DFT results

beta-Ga2O3 in C2/m, N on O's site next to Ti on Ga's site, in its lowest form at each charge / r2SCAN (remark: not checked against measurements) / lowest principal value of the elastic dipole (positive if it expands the crystal) (charge 0): 2.1 eV / middle principal value of the elastic dipole (positive if it expands the crystal) (charge 0): 3.2 eV / highest principal value of the elastic dipole (positive if it expands the crystal) (charge 0): 3.4 eV
Si (elemental silicon), N$_{i}$-Sn$_{Si}$ pair, in its lowest form at each charge / HSE06 / lowest principal value of the elastic dipole (positive if it expands the crystal) (charge 0): -1.5 eV / middle principal value of the elastic dipole (positive if it expands the crystal) (charge 0): 11.3 eV / highest principal value of the elastic dipole (positive if it expands the crystal) (charge 0): 20.0 eV
4H-carborundum, O$_{i}$-B$_{C}$ pair, in its lowest form at each charge / HSE06 (remark: not checked against measurements) / lowest principal value of the elastic dipole (positive if it expands the crystal) (charge -1, Fermi level at the valence band top): 12.7 eV / middle principal value of the elastic dipole (positive if it expands the crystal) (charge -1, Fermi level at the valence band top): 13.6 eV / highest principal value of the elastic dipole (positive if it expands the crystal) (charge -1, Fermi level at the valence band top): 35.6 eV
wurtzite GaN in P63mc, interstitial Fe, in its lowest form at each charge / HSEsol (remark: not checked against measurements) / lowest principal value of the elastic dipole (positive if it expands the crystal) (charge +3, Fermi level at the valence band top): 11.8 eV / middle principal value of the elastic dipole (positive if it expands the crystal) (charge +3, Fermi level at the valence band top): 22.1 eV / highest principal value of the elastic dipole (positive if it expands the crystal) (charge +3, Fermi level at the valence band top): 22.1 eV
monoclinic ordered Hf$_{0.5}$Zr$_{0.5}$O$_{2}$ in Pc, V$_{O}$-Ga$_{Hf}$ pair, an ordered alloy, in its lowest form at each charge / r2SCAN (remark: not checked against measurements) / lowest principal value of the elastic dipole (positive if it expands the crystal) (charge +1, Fermi level at the valence band top): -7.6 eV / middle principal value of the elastic dipole (positive if it expands the crystal) (charge +1, Fermi level at the valence band top): -3.4 eV / highest principal value of the elastic dipole (positive if it expands the crystal) (charge +1, Fermi level at the valence band top): -1.5 eV
MgO (magnesia), O$_{i}$ center, in its lowest form at each charge / r2SCAN (remark: the supercell may bias an open shell's anisotropy; not checked against measurements) / lowest principal value of the elastic dipole (positive if it expands the crystal) (charge +1, Fermi level at the valence band top): 10.3 eV / middle principal value of the elastic dipole (positive if it expands the crystal) (charge +1, Fermi level at the valence band top): 14.1 eV / highest principal value of the elastic dipole (positive if it expands the crystal) (charge +1, Fermi level at the valence band top): 18.0 eV
Au in Fm-3m, Ge on Au's site next to a vacancy of Au, in the lowest form on its migration path / r2SCAN (remark: a rival form or path lies close; the same calculation in PBEsol missed its lab check) / lowest principal value of the elastic dipole (positive if it expands the crystal): -7.3 eV / middle principal value of the elastic dipole (positive if it expands the crystal): -7.2 eV / highest principal value of the elastic dipole (positive if it expands the crystal): -6.5 eV
MnP-type nickel monosilicide in Pnma, In$_{Ni}$ center / PBEsol (remark: not checked against measurements) / lowest principal value of the elastic dipole (positive if it expands the crystal): 13.7 eV / middle principal value of the elastic dipole (positive if it expands the crystal): 18.9 eV / highest principal value of the elastic dipole (positive if it expands the crystal): 19.7 eV
theta-TaN in P-6m2, F on N's site next to a vacancy of N, in the lowest form on its migration path / PBEsol (remark: a rival form or path lies close; a doubtful electronic state; not checked against measurements) / lowest principal value of the elastic dipole (positive if it expands the crystal): 0.7 eV / middle principal value of the elastic dipole (positive if it expands the crystal): 6.7 eV / highest principal value of the elastic dipole (positive if it expands the crystal): 13.0 eV
C54-titanium disilicide, Sn$_{Si}$ center / r2SCAN (remark: not checked against measurements) / lowest principal value of the elastic dipole (positive if it expands the crystal): 8.6 eV / middle principal value of the elastic dipole (positive if it expands the crystal): 10.3 eV / highest principal value of the elastic dipole (positive if it expands the crystal): 10.7 eV
monoclinic InGaZnO$_{4}$ (indium gallium zinc oxide) in P2/m, N$_{O}$-Al$_{Ga}$ pair, with its cations ordered, in its lowest form at each charge / r2SCAN (remark: the supercell may bias an open shell's anisotropy; not checked against measurements) / lowest principal value of the elastic dipole (positive if it expands the crystal) (charge +2, Fermi level at the valence band top): 0.5 eV / middle principal value of the elastic dipole (positive if it expands the crystal) (charge +2, Fermi level at the valence band top): 8.1 eV / highest principal value of the elastic dipole (positive if it expands the crystal) (charge +2, Fermi level at the valence band top): 18.1 eV
β-Si3N4 in P63/m, interstitial Au, in the lowest form on its migration path / PBEsol (remark: not checked against measurements) / lowest principal value of the elastic dipole (positive if it expands the crystal) (charge +1, Fermi level at the valence band top): 4.3 eV / middle principal value of the elastic dipole (positive if it expands the crystal) (charge +1, Fermi level at the valence band top): 7.6 eV / highest principal value of the elastic dipole (positive if it expands the crystal) (charge +1, Fermi level at the valence band top): 7.6 eV
B20 cobalt monosilicide in P2$_{1}$3, V$_{Si}$ center / PBEsol (remark: not checked against measurements) / lowest principal value of the elastic dipole (positive if it expands the crystal): -4.0 eV / middle principal value of the elastic dipole (positive if it expands the crystal): -4.0 eV / highest principal value of the elastic dipole (positive if it expands the crystal): -3.1 eV
monoclinic hafnium dioxide, Mn$_{Hf}$ center, in its lowest form at each charge / r2SCAN (remark: the supercell may bias an open shell's anisotropy; not checked against measurements) / lowest principal value of the elastic dipole (positive if it expands the crystal) (charge -1, Fermi level at the valence band top): -5.5 eV / middle principal value of the elastic dipole (positive if it expands the crystal) (charge -1, Fermi level at the valence band top): 0.8 eV / highest principal value of the elastic dipole (positive if it expands the crystal) (charge -1, Fermi level at the valence band top): 1.7 eV
bixbyite indium sesquioxide, P$_{In}$ center, in its lowest form at each charge / DD-r2SCAN (remark: not checked against measurements) / lowest principal value of the elastic dipole (positive if it expands the crystal) (charge +2, Fermi level at the valence band top): -7.0 eV / middle principal value of the elastic dipole (positive if it expands the crystal) (charge +2, Fermi level at the valence band top): -5.8 eV / highest principal value of the elastic dipole (positive if it expands the crystal) (charge +2, Fermi level at the valence band top): 2.5 eV
ZnO (zinc(II) oxide), H$_{i}$-V$_{Zn}$ pair, in its lowest form at each charge / HSEsol (remark: not checked against measurements) / lowest principal value of the elastic dipole (positive if it expands the crystal) (charge -1, Fermi level at the valence band top): -2.0 eV / middle principal value of the elastic dipole (positive if it expands the crystal) (charge -1, Fermi level at the valence band top): -0.9 eV / highest principal value of the elastic dipole (positive if it expands the crystal) (charge -1, Fermi level at the valence band top): -0.2 eV
alpha-aluminium oxide in R-3c, Cu$_{i}$ center, in the lowest form on its migration path / HSE06 (remark: the supercell may bias an open shell's anisotropy; not checked against measurements) / lowest principal value of the elastic dipole (positive if it expands the crystal) (charge +2, Fermi level at the valence band top): 6.4 eV / middle principal value of the elastic dipole (positive if it expands the crystal) (charge +2, Fermi level at the valence band top): 10.3 eV / highest principal value of the elastic dipole (positive if it expands the crystal) (charge +2, Fermi level at the valence band top): 38.9 eV
C in Fd-3m, Cd on C's site, in its lowest form at each charge / DD-r2SCAN / lowest principal value of the elastic dipole (positive if it expands the crystal) (charge -1, Fermi level at the valence band top): 37.1 eV / middle principal value of the elastic dipole (positive if it expands the crystal) (charge -1, Fermi level at the valence band top): 50.0 eV / highest principal value of the elastic dipole (positive if it expands the crystal) (charge -1, Fermi level at the valence band top): 50.0 eV
α-quartz SiO2 in P3221, interstitial H next to interstitial O, in its lowest form at each charge / HSE06 (remark: the supercell may bias an open shell's anisotropy; not checked against measurements) / lowest principal value of the elastic dipole (positive if it expands the crystal) (charge 0): 2.1 eV / middle principal value of the elastic dipole (positive if it expands the crystal) (charge 0): 4.6 eV / highest principal value of the elastic dipole (positive if it expands the crystal) (charge 0): 5.8 eV
monoclinic ZrO2 in P21/c, N on O's site, in its lowest form at each charge / r2SCAN (remark: the supercell may bias an open shell's anisotropy; not checked against measurements) / lowest principal value of the elastic dipole (positive if it expands the crystal) (charge +2, Fermi level at the valence band top): 0.6 eV / middle principal value of the elastic dipole (positive if it expands the crystal) (charge +2, Fermi level at the valence band top): 4.4 eV / highest principal value of the elastic dipole (positive if it expands the crystal) (charge +2, Fermi level at the valence band top): 9.2 eV
wurtzite AlN in P63mc, O on N's site next to a vacancy of Al, in its lowest form at each charge / HSE06 (remark: not checked against measurements) / lowest principal value of the elastic dipole (positive if it expands the crystal) (charge -1, Fermi level at the valence band top): -3.3 eV / middle principal value of the elastic dipole (positive if it expands the crystal) (charge -1, Fermi level at the valence band top): 5.8 eV / highest principal value of the elastic dipole (positive if it expands the crystal) (charge -1, Fermi level at the valence band top): 10.2 eV
zircon-type hafnium orthosilicate, N$_{i}$ center, in the lowest form on its migration path / HSE06 (remark: a rival form or path lies close; not checked against measurements) / lowest principal value of the elastic dipole (positive if it expands the crystal) (charge -3, Fermi level at the valence band top): 4.9 eV / middle principal value of the elastic dipole (positive if it expands the crystal) (charge -3, Fermi level at the valence band top): 7.2 eV / highest principal value of the elastic dipole (positive if it expands the crystal) (charge -3, Fermi level at the valence band top): 20.2 eV
CuAu-I ordered In$_{0.5}$Ga$_{0.5}$As, V$_{In}$ center, an ordered alloy, in its lowest form at each charge / DD-r2SCAN (remark: not checked against measurements) / lowest principal value of the elastic dipole (positive if it expands the crystal) (charge -1, Fermi level at the valence band top): -14.3 eV / middle principal value of the elastic dipole (positive if it expands the crystal) (charge -1, Fermi level at the valence band top): -14.3 eV / highest principal value of the elastic dipole (positive if it expands the crystal) (charge -1, Fermi level at the valence band top): -3.2 eV
rutile germanium oxide in P4$_{2}$/mnm, As$_{Ge}$ center, in its lowest form at each charge / r2SCAN (remark: not checked against measurements) / lowest principal value of the elastic dipole (positive if it expands the crystal) (charge +1, Fermi level at the valence band top): -4.0 eV / middle principal value of the elastic dipole (positive if it expands the crystal) (charge +1, Fermi level at the valence band top): -2.1 eV / highest principal value of the elastic dipole (positive if it expands the crystal) (charge +1, Fermi level at the valence band top): 2.6 eV